DFT results

r2SCAN+D4 run on Rb2Cu2STe (space group Amm2), neutral Cu-on-Te antisite, 36-atom cell, from the pure elements (remark: doubtful: it includes the strain energy of another functional's geometry) finished: defect formation enthalpy ΔH_f = 4.37 eV
HSE06 hybrid DFT run on Ga2RuHf6 (space group P-62m), Cd-on-Ga substitution (Cd_Ga), sublattice concentration 1/6 finished: N(E) within ~0.4 eV of E_F = 0.783 states/eV per atom
HSE12 run on Rb2Se5(010) surface (space group C2/m), 17.0 Å slab finished: electron affinity (EA) = 2.96 eV
r2SCAN meta-GGA run on CdZn4S4Te (space group C2) finished: lattice parameter a = 5.630 angstrom, b = 28.13 angstrom, unit-cell parameter c = 3.961 angstrom, mass per unit volume = 4.699 g/cm3, avg. NN distance r_NN = 2.399 angstrom, mean interatomic distance between sulfur and its 4 nearest neighbouring atoms = 2.384 angstrom